Calculated properties

| formula | space group | theory | remark | result |
|---|---|---|---|---|
| Y4CuZn | P4/mmm | MACE-MPA-0 (machine-learned potential) | - | elastic constant C44 32.19 GPa; Poisson's ratio (Hill average) 0.281; longitudinal speed of sound in a polycrystal 4.083 km/s; transverse speed of sound in a polycrystal 2.253 km/s; elastic Debye temperature 252.6 K |
| hexagonal H1 I2 K1 | P63/mmc | DFT (LDA) | doubtful: it includes the strain energy of another functional's geometry | energy of formation -0.98 eV per atom |